{"compound": "Na3ScBr6", "space_group": "P-31c", "system": "interstitial H", "method": "the study of a defect (r2SCAN+rVV10, against HSE06's band edges)", "ΔHf of the defect at EF = E_VBM + Eg/2 in its most favorable growth limit [eV]": 2.05}
{"compound": "orthorhombic HfFeAl", "space_group": "Cmcm, No. 63", "system": "(011) surface", "method": "r²SCAN", "surface energy σ [J/m2]": 2.3}